{"formula": "gas-phase DEA reaction InCl2I + e⁻ → InClI + Cl⁻", "xc": "B2GP-PLYP-D3(BJ)//ωB97X-D3(BJ)", "remark": "not checked against measurements", "thermochemical threshold Eth(0 K) [eV]": 0.04}
{"formula": "gas-phase dissociative ionization e⁻ + Fe(CO)4(SMe2) → Fe(CO)3(SMe2) + CO⁺ + 2 e⁻", "xc": "r2SCAN-D4//ωB97X-D3(BJ)", "remark": "not checked against measurements; the double hybrid and the other functionals disagree; a ground state's spin is unsure", "thermochemical threshold Eth(0 K) [eV]": 15.53}
{"formula": "gas-phase DEA reaction SeHCl + e⁻ → SeCl⁻ + H", "xc": "PBE0-D3(BJ)//ωB97X-D3(BJ)", "remark": "not checked against measurements", "thermochemical threshold Eth(0 K) [eV]": 0.58}
{"formula": "electron-induced breakup of a free Nb(NH2) molecule into atomic niobium, the NH2⁺ cation and 2 outgoing electrons", "xc": "PBE0-D3(BJ)//ωB97X-D3(BJ)", "remark": "not checked against measurements", "thermochemical threshold Eth(0 K) [eV]": 14.89}
{"formula": "gas-phase DEA reaction OsO2F + e⁻ → OsOF⁻ + O", "xc": "PBE0-D3(BJ)//ωB97X-D3(BJ)", "remark": "not checked against measurements", "thermochemical threshold Eth(0 K) [eV]": 3.39}
{"formula": "the gas-phase ion-pair formation e⁻ + InH2(NH3) → InH(NH3)⁺ + H⁻ + e⁻", "xc": "PBE0-D3(BJ)//ωB97X-D3(BJ)", "remark": "not checked against measurements", "thermochemical threshold Eth(0 K) [eV]": 7.88}
{"formula": "the gas-phase ion-pair formation e⁻ + AuCl(NH3) → Au(NH3)⁺ + Cl⁻ + e⁻", "xc": "CCSD(T)//ωB97X-D3(BJ)", "remark": "not checked against measurements", "thermochemical threshold Eth(0 K) [eV]": 7.63}
{"formula": "the gas-phase dissociative electron attachment e⁻ + SnH3(OH) → SnH2(OH)⁻ + H", "xc": "r2SCAN-D4//ωB97X-D3(BJ)", "remark": "not checked against measurements", "thermochemical threshold Eth(0 K) [eV]": 1.01}
{"formula": "gas-phase dissociative ionization e⁻ + MeSO3H → CH3SO2⁺ + OH + 2 e⁻", "case": "parent molecule: methanesulfonic acid", "xc": "CCSD(T)//ωB97X-D3(BJ)", "remark": "not checked against measurements", "thermochemical threshold Eth(0 K) [eV]": 12.51}
{"formula": "the gas-phase ion-pair formation e⁻ + MoCl4(NCMe) → MoCl4⁻ + MeCN⁺ + e⁻", "case": "NCMe: acetonitrile", "xc": "r2SCAN-D4//ωB97X-D3(BJ)", "remark": "not checked against measurements", "thermochemical threshold Eth(0 K) [eV]": 9.97}
{"formula": "dissociative attachment of a free electron to an isolated PbBr molecule to form Pb⁻ and Br", "xc": "PBE0-D3(BJ)//ωB97X-D3(BJ)", "remark": "not checked against measurements", "thermochemical threshold Eth(0 K) [eV]": 2.33}
{"formula": "gas-phase dissociative ionization e⁻ + AlHMeCl → AlHMe⁺ + Cl + 2 e⁻", "xc": "B2GP-PLYP-D3(BJ)//ωB97X-D3(BJ)", "remark": "not checked against measurements", "thermochemical threshold Eth(0 K) [eV]": 11.71}